Computed values

monoclinic hafnium(IV) oxide, substitutional carbon impurity at the oxygen site (C_{O}), charge +1, spin 1/2, on the O site with 3 Hf at a mean 2.08 Å, about C1 symmetry, nucleus: O with 3 Hf at 2.05 to 2.13 Å, 2.72 Å from the atom with the most spin / HSE06 / a_iso(¹⁷O): -8.25 MHz / b(¹⁷O) in A∥ = a + 2b: -4.09 MHz / spin density integrated over the atom's Voronoi cell: 0.031 electrons / s-projected spin magnetization within the atom's PAW sphere: 0.001 electrons / N_p↑ − N_p↓ in the atom's PAW sphere: 0.019 electrons